Simulation summary

With r2SCAN+rVV10, we obtain for triclinic C17H17FO2 (space group P-1, no. 2) a modulus of rigidity (G) of 7.3 GPa, a Young's modulus of 18.6 GPa, a ν of 0.27, a ρ_calc of 1.41 g/cm3, a bulk modulus of 12.3 GPa and a universal anisotropy index A^U of 1.1.

With r2SCAN meta-GGA, we obtain for hexagonal YScO3 (yttrium scandate) (space group P6_3cm, no. 185) a modulus of rigidity (G) of 76.1 GPa, a Young's modulus of 197 GPa, a ν of 0.30, a ρ_calc of 4.52 g/cm3, a bulk modulus of 162 GPa and a universal anisotropy index A^U of 0.12. In the lab, YScO3 (perovskite, Pnma) shows a density of 4.931 g/cm³ (from unit-cell volume).

With r2SCAN meta-GGA, we obtain for tetragonal Ni-Ru-Al compound NiRuAl2 (space group P4/mmm, no. 123) a modulus of rigidity (G) of 128 GPa, a Young's modulus of 317 GPa, a ν of 0.24, a ρ_calc of 7.10 g/cm3, a bulk modulus of 202 GPa and a universal anisotropy index A^U of 0.06.

Calculations on tetragonal Y-Sn-Bi compound Y5SnBi4 (space group I4/m, no. 87) with r2SCAN+rVV10 yield a modulus of rigidity (G) of 29.6 GPa, a Young's modulus of 76.2 GPa, a ν of 0.29, a ρ_calc of 7.53 g/cm3, a bulk modulus of 60.2 GPa and a universal anisotropy index A^U of 2.3.

With r2SCAN meta-GGA, we obtain for orthorhombic Sc2GaS (scandium gallium sulfide) (space group Cmcm, no. 63) a modulus of rigidity (G) of 60.5 GPa, a Young's modulus of 149 GPa, a ν of 0.23, a ρ_calc of 4.25 g/cm3, a bulk modulus of 93.2 GPa and a universal anisotropy index A^U of 0.78.

Calculations on MnAu6Sn (space group C2/m) with r2SCAN meta-GGA yield a modulus of rigidity (G) of 18.6 GPa, a Young's modulus of 53.1 GPa, a ν of 0.43, a ρ_calc of 15.7 g/cm3, a bulk modulus of 123 GPa and a universal anisotropy index A^U of 2.0.

With r2SCAN meta-GGA, we obtain for cubic Cu3ZnTe4 (copper zinc telluride) (space group P-43m, no. 215) a modulus of rigidity (G) of 9.7 GPa, a Young's modulus of 26.9 GPa, a ν of 0.38, a ρ_calc of 6.62 g/cm3, a bulk modulus of 37.6 GPa and a universal anisotropy index A^U of 1.5.

Calculations on tetragonal SrZrO2S (space group P4mm, no. 99) with r2SCAN meta-GGA yield a modulus of rigidity (G) of 42.3 GPa, a Young's modulus of 110 GPa, a ν of 0.31, a ρ_calc of 4.36 g/cm3, a bulk modulus of 87.9 GPa and a universal anisotropy index A^U of 1.5.

Calculations on DyPdZn (space group P-62m) with r2SCAN meta-GGA yield a modulus of rigidity (G) of 26.3 GPa, a Young's modulus of 72.6 GPa, a ν of 0.38, a ρ_calc of 9.60 g/cm3, a bulk modulus of 98.2 GPa and a universal anisotropy index A^U of 0.24.

With r2SCAN meta-GGA, we obtain for tetragonal La2Co3RuGe4 (lanthanum cobalt ruthenium germanide) (space group P-4m2, no. 115) a modulus of rigidity (G) of 68.3 GPa, a Young's modulus of 171 GPa, a ν of 0.25, a ρ_calc of 7.96 g/cm3, a bulk modulus of 111 GPa and a universal anisotropy index A^U of 0.27.

With r2SCAN+rVV10, we obtain for monoclinic C10H12CdN10O4S2 (space group P2_1/c, no. 14) a modulus of rigidity (G) of 8.2 GPa, a Young's modulus of 21.3 GPa, a ν of 0.31, a ρ_calc of 1.96 g/cm3, a bulk modulus of 17.2 GPa and a universal anisotropy index A^U of 5.2.

With r2SCAN+U, we obtain for triclinic Cu3Cr4(PO4)6 (space group P-1, no. 2) a modulus of rigidity (G) of 66.9 GPa, a Young's modulus of 174 GPa, a ν of 0.30, a ρ_calc of 4.06 g/cm3, a bulk modulus of 143 GPa and a universal anisotropy index A^U of 1.1.

With r2SCAN meta-GGA, we obtain for trigonal CaBiRhO6 (calcium bismuth rhodium oxide) (space group P-31c, no. 163) a modulus of rigidity (G) of 43.9 GPa, a Young's modulus of 115 GPa, a ν of 0.31, a ρ_calc of 6.06 g/cm3, a bulk modulus of 86.4 GPa and a universal anisotropy index A^U of 0.92.

Calculations on trigonal Ba2(BO3)Br (space group P-3m1, no. 164) with r2SCAN meta-GGA yield a modulus of rigidity (G) of 21.9 GPa, a Young's modulus of 57.0 GPa, a ν of 0.30, a ρ_calc of 4.68 g/cm3, a bulk modulus of 45.3 GPa and a universal anisotropy index A^U of 0.74.

With r2SCAN meta-GGA, we obtain for MgCoSi (space group P4/nmm) a modulus of rigidity (G) of 66.1 GPa, a Young's modulus of 166 GPa, a ν of 0.25, a ρ_calc of 4.26 g/cm3, a bulk modulus of 112 GPa and a universal anisotropy index A^U of 0.36.

Calculations on Zr5Al2Te2 (space group Cmce) with r2SCAN meta-GGA yield a modulus of rigidity (G) of 50.5 GPa, a Young's modulus of 131 GPa, a ν of 0.29, a ρ_calc of 6.44 g/cm3, a bulk modulus of 105 GPa and a universal anisotropy index A^U of 0.75.